Computed values

* hexagonal BN (0001) covered by rhombohedral PtTe (0001): r2SCAN+rVV10 shortest distance across the interface 3.59 Å, interface dipole (ID) 0.268 eV
* cubic SrTiO3 (100) covered by tetragonal W2B (001): r2SCAN+rVV10 shortest distance across the interface 2.02 Å, interface dipole (ID) 0.531 eV
* cubic Ge (100) covered by bcc Ta (110), coincidence cell 3: r2SCAN+rVV10 shortest distance across the interface 2.59 Å, interface dipole (ID) 0.508 eV
* tetragonal Ba3SiO5 (001) covered by rhombohedral LaAlO3 (01-12), coincidence cell 3: r2SCAN+rVV10 shortest distance across the interface 1.89 Å
* rock-salt LiF (100) covered by orthorhombic BaPd (010): r2SCAN+rVV10 shortest distance across the interface 3.10 Å, interface dipole (ID) 0.882 eV
* Pm-3m BaNbO3(110) on Fm-3m CaO(100): r2SCAN+rVV10 shortest distance across the interface 1.94 Å, interface dipole (ID) 2.01 eV
* I41md NbAs(001) on F-43m GaP(100): r2SCAN+rVV10 shortest distance across the interface 2.36 Å, interface dipole (ID) -1.96 eV
* tetragonal Ga2AsP (001) [zincblende (100)] covered by hexagonal LaZn5 (10-10): r2SCAN+rVV10 shortest distance across the interface 2.32 Å, interface dipole (ID) -1.35 eV
* SiO2 (101) [I-42d] covered by cubic GaN (110): r2SCAN+rVV10 shortest distance across the interface 1.70 Å
* rock-salt MgO (100) covered by cubic ScAl3 (111), coincidence cell 2: r2SCAN+rVV10 shortest distance across the interface 1.97 Å, interface dipole (ID) 1.87 eV
* P63/mmc Ti(0001) on Fm-3m K2Te(111): r2SCAN+rVV10 shortest distance across the interface 3.01 Å, interface dipole (ID) 3.79 eV
* Pm-3m FeCo(110) on R-3m Ba3As2O8(01-12): r2SCAN+rVV10 shortest distance across the interface 2.02 Å, interface dipole (ID) 2.21 eV
* trirutile MgTa2O6 (100) covered by rock-salt NdSb (100): r2SCAN+rVV10 shortest distance across the interface 2.33 Å, interface dipole (ID) -1.00 eV
* P63/mmc TaS2(0001) on Fm-3m BaSe(100): r2SCAN+rVV10 shortest distance across the interface 3.26 Å, interface dipole (ID) 1.52 eV
* hexagonal WSe2 (0001) covered by body-centered tetragonal In (101): r2SCAN+rVV10 shortest distance across the interface 3.45 Å, interface dipole (ID) 0.00126 eV
* P6/mmm ThIr5(0001) on P63/mmc WSe2(0001): r2SCAN+rVV10 shortest distance across the interface 2.45 Å, interface dipole (ID) 0.921 eV
* rhombohedral NaScO2 (10-14) covered by cubic NiAl (110): r2SCAN+rVV10 shortest distance across the interface 1.88 Å, interface dipole (ID) 2.40 eV
* I41md NbP(101) on R-3c InF3(01-12): r2SCAN+rVV10 shortest distance across the interface 2.04 Å, interface dipole (ID) -1.46 eV
* cubic InAs (110) covered by rutile RuO2 (110), coincidence cell 2: r2SCAN+rVV10 shortest distance across the interface 1.85 Å, interface dipole (ID) 0.874 eV
* orthorhombic Zn2SnO4 (001) [spinel (100)] covered by cubic TiC (100): r2SCAN+rVV10 shortest distance across the interface 2.19 Å
* P4/mmm FePt(001) on Fd-3m MgAl2O4(110): r2SCAN+rVV10 shortest distance across the interface 2.01 Å, interface dipole (ID) 1.08 eV
* perovskite YScO3 (001) covered by fcc Au (110): r2SCAN+rVV10 shortest distance across the interface 2.17 Å, interface dipole (ID) 0.381 eV
* Pnma Ni2Si(100) on P63/mmc Li3As(10-10), fit 3: r2SCAN+rVV10 shortest distance across the interface 2.30 Å, interface dipole (ID) 2.60 eV
* rhombohedral RbTmO2 (10-14) covered by orthorhombic Nb2B3 (010): r2SCAN+rVV10 shortest distance across the interface 2.09 Å, interface dipole (ID) 3.76 eV